Calculated properties

PBE predicts that a Fe(Al) center in Al2W3Ti3C4 (P-3m1, #164) (Fe doping level: 16.7%) has a cell parameter a of 3.025 Å, a c of 18.72 Å, an average distance from the dopant site to its 12 nearest neighbors of 2.915 Å and a relative change in mean atomic volume of -0.254 %.